Simulation summary

DFT-PBE gives the neutral Si vacancy (V_Si) in β-Si3N4 (periodic cell with 42 atoms) (remark: doubtful: the moment doesn't fit the electron count, so bands are partly filled on this k-mesh) a net spin magnetic moment per cell of 3.78 μB and a largest on-site spin moment of 0.664 μB.
DFT-PBE gives an Al-on-Si substitution (Al_Si) in PtPdSi (space group F-43m, no. 216) (substituted fraction x = 1/8) an a-axis lattice constant of 5.742 Å, an average distance from the impurity site to the 8 nearest atoms of 2.527 Å and an atomic volume change ΔΩ/Ω_0 of 0.423 %.